First-principles data

We ran DD-RSH-CAM on substitutional P on the O site (PO) in quartz-type germanium(IV) oxide (remark: this method missed its lab check on levels) and found that its emission bandwidth at 300 K for hole capture by a center of charge -1 is 0.65 eV.